Q: What does optB86b-vdW give for Ge substituting for Sn in Ti2CSn MAX phase (P63/mmc) (under +1.6% of biaxial strain in the (0001) plane (on the ordered crystal's own axes), 1 in 8)?
A: The mean density of states in a window of roughly ±0.4 eV centred on E$_F$ is 0.498 states/eV per atom.

Task: estimate the DFT-PBE result for W substituting for Nb in Ta2NbC3 (P-3m1) (1 in 4).
Answer: mean density of states in a window of roughly ±0.4 eV centred on E$_F$ 0.329 states/eV per atom

Task: estimate the DFT-r2SCAN result for NbTiC$_2$ (#123).
Answer: mean density of states in a window of roughly ±0.4 eV centred on E$_F$ 0.281 states/eV per atom

Task: estimate the DFT-r2SCAN result for a neutral W vacancy defect in a sheet of W$_2$NbTaS$_8$ (calculated in a cell of 36 atoms) (remark: doubtful).
Answer: mean density of states in a window of roughly ±0.4 eV centred on E$_F$ 0.452 states/eV per atom

Task: estimate the r2SCAN+rVV10 result for a B-for-N substitution (site 2 of 4) in V$_2$Nb$_3$CN$_4$ (#38) (x_B = 25%).
Answer: mean density of states in a window of roughly ±0.4 eV centred on E$_F$ 0.513 states/eV per atom

Task: estimate the DFT-PBEsol result for PdS$_2$ (#61).
Answer: mean density of states in a window of roughly ±0.4 eV centred on E$_F$ 0.141 states/eV per atom

Task: estimate the DFT (LDA) result for RuIr$_3$ (#44).
Answer: mean density of states in a window of roughly ±0.4 eV centred on E$_F$ 1.054 states/eV per atom

Q: What does DFT-r2SCAN give for SnSiSe$_4$ (#14)?
A: The mean density of states in a window of roughly ±0.4 eV centred on E$_F$ is 0.202 states/eV per atom.